r2SCAN+rVV10 gives tetragonal Ag₂GaBSe₄ in I4̄ a volume per atom of 21.6 Å3/atom.

r2SCAN predicts that triclinic CsWB₃O₈ in P1 has a volume per atom of 15.5 Å3/atom.